Calculated properties

* Ag2ZnSiTe4 (No. 82): DFT-HSE06 calculated Eg 1.56 eV
* YAlO3(121) slab (No. 62): DFT-r2SCAN specific surface energy 1.66 J/m^2
* AlAsO4 (No. 65): DFT-HSE06 calculated Eg (direct) 3.58 eV, calculated band gap with SOC 3.58 eV
* Mg4Te3S (No. 156): DFT-HSE06 calculated Eg (direct) 2.74 eV, calculated band gap with SOC 2.45 eV
* V4CAs3(10-17) slab (No. 194): DFT-r2SCAN specific surface energy 1.72 J/m^2
* Co4Be3Si (No. 229): DFT-r2SCAN shear elastic modulus 160 GPa, Young's modulus (Y) 391 GPa
* Th4TiGe4MoN14 (No. 81): DFT-HSE06 calculated Eg (direct) 3.08 eV, calculated band gap with SOC 2.94 eV, ρ_calc 7.61 g/cc, ΔE vs. competing phases 45 meV per atom
* RbAuS (No. 63): DFT-r2SCAN ρ_calc 5.70 g/cc, ΔE vs. competing phases -27 meV per atom
* Zr5Ti3Tc(22-43) slab (No. 146): DFT-r2SCAN specific surface energy 1.84 J/m^2
* SrGaO3 (No. 221): DFT-r2SCAN shear elastic modulus 33 GPa, Young's modulus (Y) 92 GPa
* LiLu4MgPt4Bi5 (No. 156): HSE06, intrinsic part, bands filled at 300 K HSE06 SHC 99 ħ/e S/cm, SHC for spin along the spin-current direction (HSE06) 102 ħ/e S/cm
* DyTaN2 (Pnma), (111) surface: DFT-r2SCAN workfunction 3.21 eV
* ScIrTe3 (No. 33), non-spin-polarized: DFT-r2SCAN formation energy per atom -0.65 eV per atom
* ZnO (No. 136): r2SCAN+rVV10 formation energy per atom -1.63 eV per atom [measured: ZnO (zincite, P63mc): formation enthalpy = -348.28 kJ/mol (298 K)]
* Ag6Cd3Sb4Se9S3 (No. 146): DFT-HSE06 calculated Eg (direct) 1.48 eV, calculated band gap with SOC 1.43 eV
* Sc2Au2SnSi (R3m): r2SCAN with the gap of HSE06, with independent particles film k at 365 nm 2.86, film n at 365 nm 3.08